Computed values

clean GaN(101̄0), surface N atom (bonded to 3 Ga, and to B of the adsorbate; level with the adsorbate-free surface's top heavy atom) beside reacted B2H6 (rearranged), adsorbed at a surface density of 1.01 × 10¹⁴ per cm² by r2SCAN+rVV10 (remark: other products may be lower) → N-Ga bond length (min) 1.91 Å, length of the longest nitrogen–gallium bond 1.94 Å, substrate–adsorbate bond distance d(N–B) 1.52 Å